## PbZnTe2 (space group R-3m, no. 166)
vdW-DF-cx results
formation energy from the elements: -0.26 eV/atom

## Mg4OsN4 (space group P-43m, no. 215)
PBEsol results
DOS within ~0.2 eV of EF: 0.599 states/eV per atom
spin polarization around the Fermi energy: -17.34 %

## Lu4Ti3O12 (space group R-3), -3% biaxial strain in the (0001) plane
r2SCAN results
volume per atom: 10.9 Å3/atom

## Pb2TiMoO6 (space group P4/mmm, no. 123)
PBEsol results
DOS within ~0.2 eV of EF: 0.278 states/eV per atom